* MgMnVF6 (P42nm): r²SCAN+U shifted to the HSE06 gap n_o(589 nm) 1.48, n_c(589 nm) 1.51
* K5CuO2S (P4/mmm): HSE calculated E_g^dir 2.79 eV, bandgap calculated with spin–orbit coupling (SOC) 2.72 eV
* Zr2Ni5Ir (Pbam): r²SCAN bulk resistivity times mean free path along the axis where the product is largest 23.1 ×10⁻¹⁶ Ω m²
* Eu4B4O11F2 (C2/c): r²SCAN O 2p orbital occupancy per atom 4.8, O 2p-band center vs. VBM (occupied states) -2.91 eV, F 2p orbital occupancy per atom 5.6, F 2p-band center vs. VBM (occupied states) -3.82 eV
* YMg2Pd4In (R-3m): r²SCAN In 5p orbital occupancy per atom 2.7, centroid of the occupied In 5p PDOS (E_F = 0) -3.07 eV
* La2CuAsS5 (Cmc21): r²SCAN shifted to the HSE06 gap refractive index in the long-wavelength limit 3.20, high-frequency dielectric constant 10.3, real refractive index (589 nm) 4.17, long-wavelength Δn 0.178, 589 nm birefringence 0.318, direct absorption edge (α = 1 μm⁻¹) 1.70 eV
* MnTeS (P3m1): r²SCAN+rVV10 unscreened intraband plasma energy 3.38 eV, smallest principal value of unscreened ħω_p 2.90 eV, lowest bulk plasmon energy 6.89 eV, solar absorptance of an opaque sample 54 %, visible transmittance T_vis at a film thickness of 10 nm 29 %, energy width ΔE of the hyperbolic window 0.00 eV
* Sr2AuSi2 (C2/m): r²SCAN spectral position of the reflectivity minimum 680 nm, R at the reflectance dip 36 %
* Ti3Pd4 (R-3): r²SCAN average atomic basin volume of titanium from Bader analysis 10.0 Å^3, average atomic basin volume of palladium from Bader analysis 19.7 Å^3
* Ba2IrO5 (Pnma): r²SCAN modulus of rigidity 48.4 GPa, modulus of elasticity 123 GPa, Poisson's ratio 0.27, calculated density 7.53 g/cm³, bulk modulus under hydrostatic loading 88.8 GPa, universal anisotropy factor A_U 0.07
* NiPS (P21/c): r²SCAN ε_2^inter(0.5 eV) 46, ε_2^inter(0.75 eV) 23, ε_2^inter(1 eV) 14, ε_2^inter(1.25 eV) 11, ε_2^inter(1.5 eV) 12, ε_2^inter(2 eV) 17
* Cu2MgSi4O12 (P-1): r²SCAN single-crystal elastic constant C45 13.1 GPa, single-crystal elastic constant C46 5.9 GPa, single-crystal elastic constant C56 -12.0 GPa